DFT results

- K2Co3O6 (space group C2): r2SCAN+U DOS effective mass md* of the conduction band 20 m₀, Nc at 300 K 2.2e+21 per cm³, gap to the next-higher conduction band in the same spin channel 0.06 eV, hole effective mass 6.5 m₀, DOS effective mass m*_DOS (holes) 8.8 m₀, valence-band effective DOS at 300 K 6.5e+20 per cm³
- C16H28N2O10PtS4 (space group P-1): r2SCAN+rVV10 V/N 9 Å3/atom
- AsSe2 (space group P21): r2SCAN+rVV10 DOS effective mass md* of the conduction band 0.76 m₀, Nc at 300 K 1.6e+19 per cm³, E_CB2 − E_CB1 0.36 eV, hole effective mass 1.1 m₀, DOS effective mass m*_DOS (holes) 2.8 m₀, valence-band effective DOS at 300 K 1.2e+20 per cm³
- WO2Cl2 (space group Pmc21): r2SCAN+rVV10 energy above the convex hull 17 meV per atom, cohesive energy per atom 5.14 eV/atom, ρ 4.05 g/cm^3, heat of formation with spin-orbit effects included -1.786 eV/atom [experiment: WO2Cl2 (phase not stated): density 4.67 g/cm³; WO2Cl2 (phase not stated): formation enthalpy -186.5 kcal/mol (298 K)]